Computed values

Crystal & Space group & Case & Method & Remark & Static dielectric constant & experimental value \\
\hline
K2NiF4-type Ca2SiO4 & I4/mmm & -1% biaxial strain in the (100) plane & DFT (r2SCAN) & - & 14.4 & - \\
Li2O & Fm-3m & +4.5% uniaxial strain along [001], other dimensions held & DFT (r2SCAN) & - & 7.7 & unstrained Li2O (Fm-3m): static permittivity = 6 (at 7-15 GHz, before irradiation, microwave cavity perturbation) \\
PbB2SeS3 & C2 & - & DFT (r2SCAN) & - & 29.4 & - \\
NaLiCdO2 & P3m1 & -1.5% biaxial strain in the (11-20) plane & r2SCAN+D4 & - & 9.5 & - \\
Li2LaScTe4 & P2/m & at the lattice parameters of Li2LaYTe4 & DFT-PBEsol & doubtful & 31.3 & - \\
K2YInO4 & P2/m & - & DFT-PBEsol & - & 13.0 & - \\
IrPSe & P213 & - & DFT (LDA) & - & 19.9 & - \\
Ba4N2HBr & R-3m & biaxially strained by -0.75% in the (0001) plane & DFT-PBEsol & doubtful & 79.9 & - \\
CdAgScTe3 & P1 & - & DFT-PBEsol & doubtful & 11.8 & - \\
SrSc2O4 & Fd-3m & - & DFT-PBEsol & - & 20.9 & - \\
LaCuOTe & P4/nmm & - & DFT (r2SCAN) & - & 19.3 & - \\
NaIn2I3 & Immm & biaxially strained by -3% in the (010) plane & DFT (r2SCAN) & - & 19.1 & - \\